Computed values

Mg2Ir3Sb in P-3m1, (10-10) surface, 3.8 Å film; rev-vdW-DF2; electronic DOS in a window of about ±0.2 eV centered on the Fermi energy 1.113 states/eV per atom
Cu₇Rh₃(110) in C2/m, 14.1 Å film; BEEF-vdW; electronic DOS in a window of about ±0.2 eV centered on the Fermi energy 0.983 states/eV per atom
Al₄CoRh₂Ir in R3̄m; r2SCAN; electronic DOS in a window of about ±0.2 eV centered on the Fermi energy 0.361 states/eV per atom
Ga₂NiRuCa(100) in I4̄m2, 6.2 Å film; HSE06; electronic DOS in a window of about ±0.2 eV centered on the Fermi energy 0.218 states/eV per atom